Computed values

- gaseous Mg(tBu)Cl, name: (tert-butyl)chloromagnesium: ωB97M-V without VV10//ωB97X-D3(BJ) (remark: not checked against measurements) rotationally averaged electronic polarisability in the static limit 13.9 Å³